DFT results

| Compound | System | Theory | Remark | Shortest bond length Al-Al [Å] | Longest bond length Al-Al [Å] | Bond length Al-O (to the adsorbate) [Å] |
|---|---|---|---|---|---|---|
| bare Al(111) | surface Al atom (bonded to 9 Al, and to O of the adsorbate; 0.1 Å above the adsorbate-free surface's top heavy atom; one of 2 alike) beside reacted CO2 (split into O (on Al) and CO (on Al)), coverage 0.91 per nm² | r2SCAN+rVV10 | other products may be lower | 2.76 | 2.95 | 1.83 |